monoclinic O<sub>6</sub>Sr<sub>2</sub>TiZr (space group C2/m) by SevenNet-0 (machine-learned potential) → enthalpy of formation -3.22 eV per atom
orthorhombic Al<sub>5</sub>GaPd<sub>3</sub>Ru<sub>3</sub> (space group Cmm2) by AM05 (remark: doubtful: it includes the strain energy of another functional's geometry) → enthalpy of formation -0.80 eV per atom
monoclinic C<sub>18</sub>H<sub>8</sub>N<sub>4</sub>O<sub>2</sub> (space group C2/m) by BEEF-vdW (remark: doubtful: it includes the strain energy of another functional's geometry) → enthalpy of formation -0.07 eV per atom
tetragonal Cu<sub>2</sub>GeHf<sub>2</sub>Sb<sub>2</sub>Si (space group P-4m2) by PET-OMat-S (machine-learned potential) → enthalpy of formation -0.30 eV per atom
Mn3Cu2IrSi6 (space group C2/m) by DFT (PBEsol) → enthalpy of formation -0.24 eV per atom
orthorhombic BiCaPd<sub>6</sub> (space group Amm2) by hybrid DFT (HSE06) (remark: doubtful: it includes the strain energy of another functional's geometry) → enthalpy of formation -0.56 eV per atom
triclinic Au<sub>3</sub>CuIr<sub>4</sub>Ni<sub>2</sub>Pt<sub>6</sub> (space group P1) by DFT (PBEsol) → enthalpy of formation 0.08 eV per atom
rhombohedral CrF<sub>6</sub>Mg (space group R-3) by OFR2 (remark: doubtful: it includes the strain energy of another functional's geometry) → enthalpy of formation -2.86 eV per atom
Ba3La6CoIr2 (space group P-31m) by DFT (r2SCAN) → enthalpy of formation -0.32 eV per atom
monoclinic O<sub>2</sub>SrTa (space group C2/m) by DFT (r2SCAN) → enthalpy of formation -1.98 eV per atom
orthorhombic In<sub>2</sub>O<sub>2</sub>ScY<sub>5</sub> (space group Amm2) by SOGGA (remark: doubtful: it includes the strain energy of another functional's geometry) → enthalpy of formation -1.46 eV per atom
TlAlW2O8 (space group P-3m1) by DFT (PBEsol) → enthalpy of formation -2.21 eV per atom